C1 Ga2 La1 Ru2 in P4/mmm, no. 123 by r²SCAN -> density of states within about 0.2 eV of the Fermi level 0.550 states/eV per atom
Ir1 Ru2 in P-6m2, no. 187 by HSE06 -> density of states within about 0.2 eV of the Fermi level 0.622 states/eV per atom
Si1 Sn1 in Cm, no. 8 by r²SCAN -> density of states within about 0.2 eV of the Fermi level 0.374 states/eV per atom
Ag2 Ga1 Zr1 in I4/mmm, no. 139 by PBEsol -> density of states within about 0.2 eV of the Fermi level 0.487 states/eV per atom, mean Fermi velocity 4.633 10⁵ m/s, shear modulus (Hill average) 25.32 GPa, Young's modulus (Hill average) 70.94 GPa, elastic constant C11 153.8 GPa, elastic constant C12 103.2 GPa